Calculated properties

Within r2SCAN, the (11-20) surface plane of TaMo3C2N2 (space group P-6m2, no. 187) (t_film = 4.3 Å) is found to have a surface energy of 3.14 J m-2.

Within TM, Ag3Au3In2 (space group C2, no. 5) (remark: doubtful: it includes the strain energy of another functional's geometry) is found to have a formation energy from the elements of -0.13 eV per atom.

Within PBEsol, In2Ga2BAs5 (space group I-4m2, no. 119) is found to have an elastic constant C44 of 45.46 GPa, a νH of 0.284, an empirical-model Hv of 5.312 GPa, a longitudinal wave velocity of the polycrystalline aggregate of 4.592 km/s, a transverse acoustic velocity vT in polycrystalline form of 2.523 km/s and a Debye temperature from elastic constants of 295.9 K.

The (110) surface plane of SrCuGe (space group I41md, no. 109) (t_film = 4.6 Å) was studied in vdW-DF3-opt1 (remark: doubtful: it includes the strain energy of another functional's geometry), where its surface energy equals 0.93 J m-2.